compound; symmetry; functional; result
tetragonal GdLiSiS4; I-4, tetragonal; DFT (r2SCAN); formation energy ΔE_cp relative to the most competing phases 52 meV atom⁻¹
triclinic S3O4Cl4; P1, triclinic; rev-vdW-DF2; formation energy ΔE_cp relative to the most competing phases 103 meV atom⁻¹
monoclinic IrRhO4; P2_1/c, monoclinic; DFT (r2SCAN); "formation energy ΔE_cp relative to the most competing phases 6 meV atom⁻¹; density of states at the Fermi level 0.53 per eV per atom"
Tl3Ge2F11; I4/mmm; DFT (r2SCAN); formation energy ΔE_cp relative to the most competing phases 2 meV atom⁻¹
monoclinic CuPS; Cc, monoclinic; HSEsol; formation energy ΔE_cp relative to the most competing phases 24 meV atom⁻¹
monoclinic ordered Ac2Te2.5S0.5; P2_1/m, monoclinic; r²SCAN+rVV10; formation energy ΔE_cp relative to the most competing phases 56 meV atom⁻¹
tetragonal HgTl2GeTe4; I-42m, tetragonal; r²SCAN+rVV10; formation energy ΔE_cp relative to the most competing phases -15 meV atom⁻¹
tetragonal MnZnF4; I4_1md, tetragonal; DFT (r2SCAN); formation energy ΔE_cp relative to the most competing phases 6 meV atom⁻¹
FeAsO4; I41md; r²SCAN+U; formation energy ΔE_cp relative to the most competing phases 61 meV atom⁻¹
hexagonal ZrBaTeO6; P-6c2, hexagonal; DFT (r2SCAN); formation energy ΔE_cp relative to the most competing phases 12 meV atom⁻¹
monoclinic WCrCsCl6; Cm, monoclinic; r²SCAN+U+rVV10; formation energy ΔE_cp relative to the most competing phases 69 meV atom⁻¹
monoclinic RbGe3AsS5; Cc, monoclinic; r²SCAN+rVV10; formation energy ΔE_cp relative to the most competing phases 25 meV atom⁻¹
HoLuS3; R32; r²SCAN+rVV10; formation energy ΔE_cp relative to the most competing phases 21 meV atom⁻¹
triclinic O2H4SeBr2; P1, triclinic; r²SCAN+D4; formation energy ΔE_cp relative to the most competing phases 64 meV atom⁻¹
monoclinic CdTl2F4; C2/m, monoclinic; DFT (r2SCAN); formation energy ΔE_cp relative to the most competing phases 29 meV atom⁻¹
triclinic Na2Si5B50O18; P1, triclinic; r²SCAN+rVV10; "formation energy ΔE_cp relative to the most competing phases 42 meV atom⁻¹; atomisation energy per atom 6.40 eV/atom"
monoclinic Nb3RbO2N4; C2/c, monoclinic; r²SCAN+rVV10; formation energy ΔE_cp relative to the most competing phases 28 meV atom⁻¹
Sm2MgS4; Fd-3m; DFT (PBE); formation energy ΔE_cp relative to the most competing phases 47 meV atom⁻¹
Rh4Pt2Al7; R-3m; DFT (r2SCAN); "formation energy ΔE_cp relative to the most competing phases 102 meV atom⁻¹; atomisation energy per atom 5.52 eV/atom; density of states at the Fermi level 0.37 per eV per atom"
orthorhombic Mn2OCl2; Fdd2, orthorhombic; DFT (r2SCAN); formation energy ΔE_cp relative to the most competing phases 57 meV atom⁻¹
monoclinic Ni2LiH3; C2/c, monoclinic; DFT (r2SCAN); "formation energy ΔE_cp relative to the most competing phases 59 meV atom⁻¹; density of states at the Fermi level 0.21 per eV per atom"
orthorhombic TaOsK2O6; Imma, orthorhombic; r²SCAN+rVV10; formation energy ΔE_cp relative to the most competing phases 81 meV atom⁻¹
tetragonal KN3 (potassium azide); P4/mmm, tetragonal; DFT (r2SCAN); formation energy ΔE_cp relative to the most competing phases 25 meV atom⁻¹
cubic Pd2NaKH6; Fm-3m, cubic; DFT (r2SCAN); "formation energy ΔE_cp relative to the most competing phases 42 meV atom⁻¹; density of states at the Fermi level 0.13 per eV per atom"